Calculated properties

tetragonal Al2ZnSiN4 (I-42m), (110) slab / r2SCAN / surface energy 2.44 J m-2
tetragonal Re6Hf2Y (I41/amd), (112) slab / r2SCAN / surface energy 2.91 J m-2
tetragonal GaIr4Fe2Li (I41/amd), (103) slab / r2SCAN / surface energy 2.44 J m-2
K7LiPb8O12 (P1), (100) surface / r2SCAN / surface energy 0.38 J m-2
orthorhombic Al4GaN5 (Cmc21), (010) slab / r2SCAN / surface energy 2.30 J m-2
monoclinic VRb2Se3 (C2/m), (001) slab / r²SCAN+rVV10 / surface energy 0.27 J m-2
orthorhombic HfCaTeO6 (Pna21), (110) slab / r2SCAN / surface energy 1.32 J m-2
orthorhombic RuNiTa2 (Cmcm), (010) slab / r2SCAN / surface energy 2.43 J m-2
KPtGa6 (P4/mmm), (102) surface / r2SCAN / surface energy 0.78 J m-2
hexagonal Ta4SnO11 (P6322), (11-21) slab / r2SCAN / surface energy 1.12 J m-2
monoclinic Mg2SrBa5Si4O16 (P2), (001) slab / r2SCAN / surface energy 0.89 J m-2
tetragonal Be2BPN4 (I-4), (123) slab / r2SCAN (remark: may be polar) / surface energy 3.00 J m-2
rhombohedral Cu6Ge (R-3m), (10-17) slab / r2SCAN / surface energy 1.36 J m-2
tetragonal GaBeHgCuTe4 (I-4), (110) slab / r²SCAN+rVV10 (remark: may be polar) / surface energy 0.48 J m-2
NbV3Re4 (I4/mmm), (213) surface / r2SCAN / surface energy 3.62 J m-2
monoclinic Ti4Sc3Mn5O16 (P2/m), (110) slab / r2SCAN / surface energy 1.15 J m-2
orthorhombic Au2PdO4 (Fddd), (012) slab / r2SCAN (remark: may be polar) / surface energy 0.94 J m-2
orthorhombic Bi4SrBa2Li4 (Immm), (001) slab / r²SCAN+rVV10 / surface energy 0.68 J m-2
orthorhombic dimolybdenum phosphide (Mo2P) (Pnnm), (010) slab / r2SCAN / surface energy 1.97 J m-2
monoclinic Sc8LaSr3O16 (Pm), (101) slab / r2SCAN / surface energy 1.41 J m-2
triclinic Pb15Zr16O48Te (P1), (011) slab / r2SCAN / surface energy 0.98 J m-2
monoclinic Al3CuO6 (Cm), (20-1) slab / r²SCAN+U / surface energy 1.18 J m-2
Pt3GaGe5 (Imm2), (101) surface / r2SCAN / surface energy 0.71 J m-2
rhombohedral SrLi4Sb2 (R-3m), (0001) slab / r²SCAN+rVV10 / surface energy 0.47 J m-2